Calculated properties

MS-B86bl run on Mg2ZnS2Se (Cmc21) (remark: doubtful: the cell isn't fully relaxed) finished: formation energy = -1.16 eV/atom